Simulation summary

Crystal  Symmetry  Theory  Modulus of rigidity (G) [GPa]  Young's modulus [GPa]  Transverse contraction ratio  Crystal density [g/cm3]  Modulus of hydrostatic compression [GPa]  Universal elastic anisotropy index
Zr2NiGa3  Cm  r²SCAN  75.8  191  0.26  7.52  133  0.26